DFT results

compound, system, method, remark, "minimum segregation energy over all sites, relative to the most stable bulk Mo site (negative if bound) [eV]"
Al at the Σ3 (110) twist grain boundary in bcc Mo, 1.19 solute atoms per nm², r2SCAN, this method missed its lab check; the solute's site lies off the boundary plane, 0.02